Calculated properties

As_Sb at the (111) intrinsic stacking fault in aluminum antimonide (AlSb) (F-43m) (charge state 0) was studied in HSE06 on r2SCAN geometries (VASP) (remark: not checked against measurements), where its segregation energy at the site closest to the fault plane (negative = bound) equals 0.015 eV and its segregation energy at the lowest-energy site near the fault (negative = bound) equals 0.005 eV.
HfI4 adsorbed on amorphous Si3N4 with surface densities of 4.3 NH2 and 4.3 NH per nm² (1.16 nm² of surface per supercell) was studied in rev-vdW-DF2//r2SCAN+rVV10 (remark: not checked against measurements; includes a surface proton's move; one patch of a glass that a learned potential made; the slab has a lower form), where its molecular E_ads, negative for exothermic adsorption equals -2.05 eV.
A Pt–Sn defect pair (Pt_Si–Sn_Si) in diamond cubic silicon (spin magnetic moments of 0 and 1 μB in charge states +2 and +1, respectively) was studied in HSE06 (remark: such barriers missed their lab check, and real ones can be far lower), where its Marcus electron-capture barrier, q = +2 equals 1.70 eV, its classical thermal barrier for hole capture from the 1D configuration-coordinate model, starting charge state +1 equals 0.02 eV and its activation barrier for capture of a hole at charge +1, Marcus model equals 0.02 eV.
the reaction of [Ru(NH2OH)2(H2O)4]³⁺ with NH2OH in water to yield [Ru(NH2OH)3(H2O)3]³⁺ and H2O (ligand, in any protonation state: hydroxylamine) was studied in PBE0-D3(BJ)/SMD//B3LYP-D4 with no outer waters (remark: the same calculation in ωB97M-V/SMD missed its lab check; the method's mean absolute error on like measurements is 8.8 log units), where its decadic logarithm of the complexation constant at 25 °C equals 9.2.
Within r2SCAN+rVV10, tetrakis(dimethylamido)hafnium adsorbed on a full inhibitor layer of isopropanol (bound by iPrOH → C3H7O* + ½ H2; 4.0 per nm²) on pristine W(110) (1.48 nm² of surface per supercell) is found to have a shortest distance from the molecule's Hf to an inhibitor's H of 3.08 Å, a height of the precursor Hf atom above the topmost heavy atom of the undisturbed layer of 3.8 Å and an adsorbate net charge from Bader analysis of 0.02 e.
monoclinic (P21/c) HfO2 (clamped to the polar phase's (011) plane at -2% biaxial strain, in its own lowest orientation) was studied in HSE06 on r2SCAN+rVV10 geometries (remark: not checked against measurements), where its energy of the highest filled state with respect to the polar Pca2_1 film's, with the anions as the alignment reference equals -0.08 eV and its ΔE_C relative to the polar Pca21 film (aligned at the anions) equals -0.28 eV.
dihafnium sulfide (Hf2S) (P63/mmc) (r2SCAN lattice parameters and atomic positions) was studied in LAK, where its ρ₀λ product along a (constant mean free path approximation) equals 24.3 ×10⁻¹⁶ Ω m², its ρ₀λ product along c (constant mean free path approximation) equals 27.2 ×10⁻¹⁶ Ω m² and its resistivity-mean free path product ρλ in the constant-λ approximation (from the orientationally averaged conductivity) equals 25.2 ×10⁻¹⁶ Ω m².
The reaction Ru(tmm)(CO)3 → Ru(tmm)(CO)2* + CO* (Ru(tmm)(CO)3 = tricarbonyl(trimethylenemethane)ruthenium) at a full inhibitor layer of benzaldehyde (bound by benzaldehyde → C7H5O* + ½ H2; 2.5 per nm²), less one molecule per cell, on pristine Ru(0001) (1.57 nm² of surface per supercell) was studied in rev-vdW-DF2//r2SCAN+rVV10 (remark: not checked against measurements; the inhibitors move aside, over an unknown barrier; the top may be a constrained point on the way into the layer), where its ΔE‡ relative to the separated reactants equals -0.14 eV and its shift of the transition-state energy by the inhibitor, inhibited less uninhibited surface, each at its best site equals 3.20 eV.